amorphous Si2N2O with 1.7 NH2, 3.4 OH and 3.4 NH per nm², reaction O-H* + HfCp(NMe2)3 → O-Hf(NMe2)3* + CpH (HfCp(NMe2)3 = (cyclopentadienyl)tris(dimethylamido)hafnium), 1.18 nm² cell
functional: r2SCAN+rVV10
remark: its edge-sharing tetrahedra may be unusually reactive; one patch of a glass that a learned potential made; the slab has a lower form
interatomic distance across the newly formed Hf–O bond in the relaxed product: 1.99 Å